{"formula": "magnesium zinc oxide (MgZnO2)", "sg": "R-3m", "case": "-0.8% uniaxial strain along [0001]", "xc": "r²SCAN", "mean ε_trans [%]": 0.192}
{"formula": "indium gallium arsenide (In3Ga2As5)", "sg": "R3m", "case": "+3% biaxial strain in the (0001) plane", "xc": "DFT-LDA", "remark": "doubtful: the gap is so narrow that the bands may be crossed or inverted", "calculated energy gap [eV]": 0.10}
{"formula": "zirconium nickel phosphide (ZrNi6P4)", "sg": "P-6m2", "xc": "HSE", "remark": "doubtful: it includes the strain energy of another functional's geometry", "formation energy from the elements [eV/atom]": -0.72}
{"formula": "HfTiN2O", "sg": "I4mm", "case": "+0.8% biaxial strain in the (110) plane", "xc": "HSE", "calculated energy gap [eV]": 2.13}
{"formula": "barium copper gold oxide (Ba2CuAuO4)", "sg": "P4/mmm", "xc": "DFT-LDA", "remark": "doubtful: it includes the strain energy of another functional's geometry", "formation energy from the elements [eV/atom]": -1.92}
{"formula": "intermetallic TiIrRhPt", "sg": "Pmmm", "case": "+1.5% uniaxial strain along [100]", "xc": "r²SCAN", "remark": "without LO-TO splitting", "highest Γ-point phonon frequency [cm^-1]": 220}
{"formula": "B5N3PAs", "sg": "Imm2", "case": "at 6 GPa", "xc": "evGW0@r2SCAN", "calculated energy gap [eV]": 1.29}
{"formula": "intermetallic Hf2TiRh", "sg": "P4/mmm", "case": "on the lattice of Hf2MnRh", "xc": "r²SCAN", "softest optical mode frequency at q = 0 (negative if unstable) [cm^-1]": 97.44}
{"formula": "tantalum molybdenum silicide (Ta2MoSi)", "sg": "P4_2/mmc", "xc": "r²SCAN", "DOS within ~0.2 eV of E_F [states/eV per atom]": 0.437}
{"formula": "Sr2ScBiO6", "sg": "I4/m", "xc": "GGA-PBEsol", "softest optical mode frequency at q = 0 (negative if unstable) [cm^-1]": -91.62, "mean electronic dielectric constant ε_∞": 4.882, "polarization-averaged long-wavelength refractive index": 2.210, "optical anisotropy Δn (n_e − n_o)": 0.032}
{"formula": "intermetallic Pt5In", "sg": "P-62m", "xc": "optB86b-vdW", "cell volume per atom [A^3/atom]": 16.1}
{"formula": "tantalum gallium carbide (Ta2GaC)", "sg": "R3m", "xc": "r2SCAN+rVV10", "DOS within ~0.2 eV of E_F [states/eV per atom]": 0.324, "average Fermi velocity [10⁵ m/s]": 5.897}